First-principles data

We ran r²SCAN+SOC on MnSc2S4 (space group Fd-3m) and found that its orbital magnetic moment of manganese with spins along [011] is 0.004 μ_B and its orbital contribution to the Mn magnetic moment with spins oriented along the a axis is 0.004 μ_B.